Within HSE06, an O₂Si≡Si• centre near the SiO<sub>2</sub>/Si(001) interface, model 2 (0.9 Å into the amorphous SiO2 from interface 1, total charge 0, reaction: Si-H + H2O → Si-OH + H2) (remark: one path at one site in one model; the products have a lower arrangement; not checked against measurements) is found to have an energy of the final state with respect to the neutral passivated site alone and a free H<sub>2</sub>O molecule of 0.05 eV.